| Compound | Case | Functional | Remark | Binding energy E_b of the iridium 4f7/2 level with respect to the Fermi energy after calibration to one experimental line [eV] | Ir 4f7/2 binding energy shift relative to the substrate peak [eV] |
|---|---|---|---|---|---|
| bare Ir(111) | surface Ir atom (bonded to 9 Ir, and to C and Al of the adsorbate; 0.2 Å above the adsorbate-free surface's top heavy atom) beside intact adsorbed AlMe2(OiPr), coverage 0.98 per nm² | PBEsol ΔSCF on r2SCAN+rVV10 geometries | its lab check passed, but had no case like this; partly dissociated, with a bond stretched by over 18% | 60.53 | -0.28 |